V-phase AlSc2Si2 by MS-B86bl => density of electronic states g(E) within roughly 0.4 eV on either side of the Fermi level 0.358 states/eV per atom
L12 Fe3Pt, gold replacing iron (Au_Fe), 1-in-24 replacement by DFT (PBEsol) => density of electronic states g(E) within roughly 0.4 eV on either side of the Fermi level 1.198 states/eV per atom, near-EF spin polarization -28.65 %, maximum site-projected spin moment 2.732 Bohr magnetons
GaRuSc [#189] by DFT-LDA => density of electronic states g(E) within roughly 0.4 eV on either side of the Fermi level 0.560 states/eV per atom
Ta2NbNi3Al6 [Cm] by LAK => density of electronic states g(E) within roughly 0.4 eV on either side of the Fermi level 0.579 states/eV per atom
W3Ge [Pm-3n] by r2SCAN meta-GGA => density of electronic states g(E) within roughly 0.4 eV on either side of the Fermi level 0.438 states/eV per atom
CrPd12Sn3 [#123], neutral tin-site vacancy (V_Sn) (site 2 of 2), 32-atom supercell by BEEF-vdW => density of electronic states g(E) within roughly 0.4 eV on either side of the Fermi level 0.790 states/eV per atom, near-EF spin polarization 25.47 %, total spin moment per cell 6.123 Bohr magnetons, maximum site-projected spin moment 3.186 Bohr magnetons
FeGa4Sr [#51], germanium replacing gallium (Ge_Ga) (4-fold site), 1-in-16 replacement by r²SCAN+rVV10 => density of electronic states g(E) within roughly 0.4 eV on either side of the Fermi level 0.396 states/eV per atom, near-EF spin polarization -31.30 %, maximum site-projected spin moment 1.962 Bohr magnetons
Zn3GaO4 [I-42m] by DFT (PBEsol) => density of electronic states g(E) within roughly 0.4 eV on either side of the Fermi level 0.106 states/eV per atom